Crystal  Space group  System  Functional  Result
NaBi  P4/mmm  -  GGA-PBEsol  DOS within ~0.2 eV of E_F 0.353 states/eV per atom; average band velocity magnitude at E_F 11.15 10⁵ m/s; orientationally averaged unscreened plasma frequency 7.271 eV; basal-plane Drude plasma energy ħω_p 8.607 eV; ω_p ∥ c 3.235 eV; direction-averaged ρλ 12.64 10⁻¹⁶ Ω m²
tetragonal Pt2NiCu9  P4/mmm, no. 123  ε_biax = -1% in the (110) plane  LDA  atomic volume 11.5 Å³/atom